{"formula": "SiI₄ on am-HfO₂ with a surface OH concentration of 6.7×10¹⁴ cm⁻²", "case": "coverage 0.84 per nm², intact", "xc": "HSE06-D3//r2SCAN+rVV10", "remark": "not checked against measurements; one small patch, and a learned potential made the glass; at best metastable, as a reacted form is lower in r2SCAN+rVV10", "adsorption energy, negative when adsorption is favourable [eV]": -2.01}